Simulation summary

Formula, Space group, Functional, Reflectivity for light of wavelength 450 nm [%], Reflectivity for light of wavelength 550 nm [%], Reflectivity for light of wavelength 633 nm [%], Reflectivity for light of wavelength 650 nm [%]
Sr2Ir3AuSb4, No. 115, r2SCAN meta-GGA, 39, 42, 52, 54
Sc6PdAg5, Cmmm, r2SCAN meta-GGA, 34, 32, 47, 50
V5WRu4, No. 123, r2SCAN meta-GGA, 62, 60, 60, 60
BaGa4Al3, No. 123, r2SCAN meta-GGA, 66, 66, 65, 64
MgAg4Zn5, No. 123, r2SCAN meta-GGA, 71, 72, 75, 75
lacunar spinel GaV4Se8, No. 216, r2SCAN meta-GGA, 38, 41, 39, 40
CaAu3Al7, No. 167, r2SCAN meta-GGA, 60, 56, 58, 57
SnSe, No. 42, r2SCAN+rVV10, 57, 51, 51, 51
WRu4Al3, No. 139, r2SCAN meta-GGA, 53, 49, 51, 51
Ni3Rh4, No. 71, r2SCAN meta-GGA, 72, 73, 74, 74
Ag5SF2, Cm, r2SCAN meta-GGA, 28, 33, 37, 38
MgIrZn2, Fm-3m, r2SCAN meta-GGA, 51, 57, 61, 61
BaPdAgGe2, No. 119, r2SCAN meta-GGA, 40, 41, 52, 53
Rh3In3Sn, No. 166, r2SCAN meta-GGA, 41, 51, 53, 53
YMg2Pt9, No. 166, r2SCAN meta-GGA, 59, 65, 66, 66
TiRuRhSn, No. 216, r2SCAN meta-GGA, 56, 50, 50, 50